Calculated properties

GGA-PBE gives MgZn2O3 [Imm2] a ΔH_f of -1.81 eV atom⁻¹. GGA-PBEsol gives a (11-20)-oriented In3PAs2 surface [#156] (t_film = 4.3 Å) a surface formation energy of 0.49 J/m2. PBE+D3(BJ) gives a freestanding sheet of TaWS4 [#8] (1L) an electron affinity (EA) of 5.60 eV. optB88-vdW gives tungsten-site antimony (site 2 of 2) in tungsten mononitride [#194] (1 in every 16 substituted) (remark: doubtful: it includes the strain energy of another functional's geometry) a substitution energy of 3.78 eV. HSE gives a (11-20)-oriented TiSiC2 surface [#156] (t_film = 8.0 Å) a computed E_g^dir of 1.628 eV. PET-OMAD-S+D3(BJ) (machine-learned potential) predicts that Sc2In3Al2N7 [#160] has a bulk modulus K of 214 GPa. LDA predicts that In substituting for Ge in a sheet of Al2PbGeI2 (1 in 4) (remark: doubtful: it includes the strain energy of another functional's geometry) has a substitution energy of 0.16 eV. HSE06@PBE gives a (1 0 0)-oriented zirconium(IV) oxide surface [#137] (t_film = 5.4 Å) a computed E_g^dir of 4.411 eV. When ZrO2 (tetragonal, P42/nmc) is measured, the smallest direct gap is 5.87 eV (film, nanostructure, 5 nm layers in Al2O3 nanolaminate, Al2O3 absorption subtracted, optical transmission and reflection). r²SCAN gives nickel-site silver in CoPdNi [#156] (25% Ag-doped) an electronic DOS in a window of about ±0.4 eV centered on the Fermi energy of 0.933 states/eV per atom, a spin polarization around the Fermi energy of -69.60 %, a net spin magnetisation per cell of 11.14 μ_B and a largest on-site spin moment of 2.066 μ_B. r²SCAN gives a freestanding sheet of Sn3MgO4 a computed bandgap energy of 3.05 eV. r²SCAN predicts that KNa [Pm-3m] (remark: doubtful: it includes the strain energy of another functional's geometry) has a mixing enthalpy (reference states: Na and K, both in space group Im-3m) of 23.92 meV atom⁻¹. EAM (force field) predicts that NiCuAl [#156] (remark: doubtful: it relaxed to a cell whose proportions differ from the given one's by over 8%; without LO-TO splitting) has a maximum zone-center phonon frequency (no LO-TO splitting) of 250 cm^-1. GFN1-xTB (tight binding) predicts that AlB3N4 [Pm] has a V/N of 8.0 Å^3/atom. GGA-PBEsol predicts that magnesium-site zinc in diopside (calcium magnesium disilicate) (1 in every 4 substituted) has a substitution energy of 3.21 eV. GGA-PBE gives a (1 1 0)-oriented chalcopyrite cadmium germanium diphosphide surface [#122] (t_film = 6.1 Å) an electron affinity (EA) of 4.80 eV. Measurements on CdGeP2 (chalcopyrite, I-42d) find an electron affinity of 3.98 eV. LDA predicts that the (11-20) surface of Sn2GeSi [R3m] (8.6 Å film, hydrogen-capped) has an ionization potential (IP) of 4.49 eV. GGA-PBE gives a (1 0 0)-oriented Ti2AlAs surface [#44] (t_film = 5.1 Å) a mean nearest-neighbour distance of 2.552 Å, a vertical distance between the film's topmost and bottommost nuclei of 3.869 Å and a shortest interatomic contact of 2.501 Å. PET-OMat-S (machine-learned potential) gives La2AuAgAl6 [P4mm] a V/N of 21.2 Å^3/atom. GGA-PBE gives phosphorus-site tin in cristobalite-type boron orthophosphate (1 in every 5 substituted) a net spin magnetisation per cell of 1 μ_B and a largest on-site spin moment of 0.137 μ_B. GGA-PBEsol gives LuGaO3 [C2/m] a ΔH_f of -2.75 eV atom⁻¹. GGA-PBEsol gives Ge3C [#156] a bulk modulus K of 96 GPa. GGA-PBE predicts that W2B [I4/mcm] (under -2% of biaxial strain in the (001) plane) has an electronic DOS in a window of about ±0.4 eV centered on the Fermi energy of 0.545 states/eV per atom. WC predicts that the (110) surface of zinc-blende GaSb [F-43m] (8.6 Å film) (remark: doubtful: it includes the strain energy of another functional's geometry) has a surface formation energy of 0.55 J/m2. GGA-PBE gives a (1 1 0)-oriented TiGeSi surface [#22] (t_film = 8.5 Å) an electronic DOS in a window of about ±0.2 eV centered on the Fermi energy of 0.571 states/eV per atom.